According to hybrid DFT (HSE06), W<sub>2</sub>SO<sub>5</sub> [P4mm, #99] has a volume per atom of 19.2 Å3/atom.
According to DFT (r2SCAN), Fr6Se2IBr [P-6m2] has a volume per atom of 59.4 Å3/atom.